[r2SCAN with spin–orbit coupling + Boltzmann transport with a constant mean free path] antiperovskite La3InN (Pm-3m), r2SCAN structure (remark: the same calculation in r2SCAN missed its lab check; without dispersion, so weakly bound layers or chains may lie too far apart): apparent carrier density 1/(e·abs(⟨RH⟩)) at 295 K = 2.18 ×10²² cm⁻³, Hall mobility per nm of mean free path at 295 K = 1.15 cm² V⁻¹ s⁻¹
[r2SCAN] InGaZnO4 (amorphous), Zn atom (bonded to 5 O; to 4 O without the defect; 3.19 Å from the defect) at an O vacancy holding one H (charge +1; as H on metal; the missing O was bonded to 1 In, 2 Ga and 1 Zn; nearest metals Zn at 2.0 Å, Ga at 2.2 Å, In at 2.3 Å, Zn at 3.3 Å and Ga at 3.4 Å) (remark: not checked against measurements; a learned potential made the glass; includes a lasting rearrangement of the glass; without the cell's charged background, about 0.2 eV higher per unit of positive charge; with the core hole its sign may differ): initial-state contribution to the Zn 1s binding energy shift from the average over Zn atoms in the defect-free film = -0.18 eV, initial-state Zn 1s core-level binding energy shift relative to the same atom in the defect-free structure = -0.21 eV
[r2SCAN+rVV10] a free-standing (100) film of 6 cation layers cut from antipolar orthorhombic (Pbca) ZrO2, indexed on a 10.1 × 5.3 × 5.1 Å cell, at -3% biaxial strain, bare (remark: not checked against measurements): cation interlayer distance d_1,2, counted from the surface and averaged over the two sides of the slab = 2.647 angstrom, cation interlayer distance d_2,3, counted from the surface and averaged over the two sides of the slab = 2.755 angstrom, cation interlayer distance d_3,4, counted from the surface and averaged over the two sides of the slab = 2.409 angstrom
[optB88-vdW//rev-vdW-DF2] the reaction CH3N* → CH2N* + H* on Si-terminated IrSi(011) (axes b < a < c) (remark: not checked against measurements): ΔrE for separately adsorbed species = -0.07 eV